Computed values

When TiWV2O8 in P2 (2 + 2 superlattice) is calculated with r2SCAN (remark: doubtful: the gap is so narrow that the bands may be crossed or inverted), the theoretical band gap is 0.1 eV.
When SSe2TeZn4 in I-42m, no. 121 is calculated with TASK, the theoretical band gap is 2.7 eV.